First-principles data

A Ga atom (bonded to 4 O; 3.53 Å from the defect) at an O vacancy holding one H (charge +1; as H on metal; the missing O was bonded to 3 Ga; nearest metals Ga at 1.8 Å, Ga at 2.3 Å, Ga at 3.1 Å, Zn at 3.1 Å and Ga at 3.5 Å) in amorphous Ga-Zn mixed oxide with a molar Ga-to-Zn ratio of 5:1 was studied in LAK on r²SCAN geometries (remark: such values missed their lab check; a learned potential made the glass), where its ⁷¹Ga QCC (C_Q) equals -22.5 MHz.
a single In adatom at a B step (with a triangular microfacet) of Ag(111) was studied in transition-state theory on r²SCAN+rVV10 (remark: this method missed its lab check on barriers; the prefactor is assumed, and may be tenfold off), where its interlayer mass-transport rate per path, exchange mechanism, downward, at 25 °C equals 3.7e+10 s⁻¹.